## HfReSe2Te2 in P-6m2
BEEF-vdW results
density of states within about 0.2 eV of the Fermi level: 0.538 states/eV per atom

## CdMgSSe in P3m1, biaxially strained by +1% in the (0001) plane
PBEsol results
theoretical smallest direct gap: 1.269 eV

## FeY3Zn2 in P4/mmm
PET-OMat-S (machine-learned potential) results
remark: without LO-TO splitting
highest zone-center phonon: 164 cm-1

## CSi in Imm2, pressurized to 16 GPa
GFN1-xTB (tight binding) results
theoretical smallest direct gap: 2.091 eV
observed: CSi (cubic, F-43m) at ambient pressure: smallest direct gap 6.0 eV (300 K)

## C2GeSi2Sn in P3m1
r2SCAN results
resistivity at 300 K: 46 μΩ cm

## GeK2MoN4 in I-4
PBEsol results
elastic constant C13: 51.79 GPa
elastic constant C33: 81.22 GPa
elastic constant C44: 24.97 GPa
Poisson's ratio (Hill average): 0.316
longitudinal speed of sound in a polycrystal: 5.239 km/s
transverse speed of sound in a polycrystal: 2.719 km/s

## CrO2Sn in P63/mmc, biaxially strained by -0.75% in the (11-20) plane
PBEsol results
remark: without LO-TO splitting
highest zone-center phonon: 563 cm-1

## HgS2Se2Zn3 in Pm
AM05 results
hole mass (harmonic mean over directions): 0.231 m_e

## AlAu in Pm-3m
optB88-vdW results
remark: without LO-TO splitting
highest zone-center phonon: 127 cm-1

## Mg4HgZnO6 in C2/m
PBEsol results
volume: 10 Å³/atom

## HfMo3Nb2 in Cmmm
WC results
density of states within about 0.2 eV of the Fermi level: 0.922 states/eV per atom

## rhombohedral Al4C3, shear strain of +5.4% between the [0001] and [11-20] directions
rVV10 results
theoretical smallest direct gap: 2.048 eV